Calculated properties

La3YO6 (space group Ia-3) was studied in HSE06 hybrid DFT, where its calculated band gap equals 4.55 eV.

ZnZrNb2O8 (space group C2/c, #15) was studied in HSE06 hybrid DFT, where its calculated band gap equals 4.93 eV.

In5P3S3 (space group Pmm2, #25) was studied in HSE06 hybrid DFT, where its calculated band gap equals 1.70 eV.

InAsTe3 (space group Cm, #8) (spin-unpolarized) was studied in r²SCAN+rVV10, where its calculated band gap equals 0.06 eV.

Sc4AlN3 (space group P63/mmc, #194) was studied in r2SCAN meta-GGA, where its calculated band gap equals 0.00 eV.

CaCdSe2 (space group Pmn21, #31) was studied in HSE06 hybrid DFT, where its calculated band gap equals 2.65 eV.

Within DD-RSH-CAM with spin-orbit coupling, MgHgSi2P4 (space group I-4) is found to have a calculated band gap of 2.22 eV.

Zr3HgO (space group Cmcm) was studied in r²SCAN+rVV10, where its calculated band gap equals 0.00 eV.

Within DD-r²SCANH with spin-orbit coupling, Cu2BeSnSe4 (space group I-4) is found to have a calculated band gap of 1.00 eV.

Mg2Ge2SbP3 (space group C2, #5) was studied in G0W0 with spin-orbit coupling, where its calculated band gap equals 1.76 eV.

Within evGW0, chalcopyrite BeSnAs2 (space group I-42d) is found to have a calculated band gap of 1.56 eV.

Within r²SCAN+rVV10, BaAg2SiTe4 (space group I222, #23) is found to have a calculated band gap of 0.00 eV.

Within HSE06 hybrid DFT, KAlO2 (space group Fd-3m) is found to have a calculated band gap of 4.56 eV.

Sn2O3 (space group P21/c, #14) was studied in HSE06 hybrid DFT, where its calculated band gap equals 2.63 eV.

CoScTe (space group F-43m) was studied in r²SCAN+rVV10, where its calculated band gap equals 1.05 eV.

Ca3TaN3 (space group Cmcm) was studied in HSE06 hybrid DFT, where its calculated band gap equals 1.19 eV.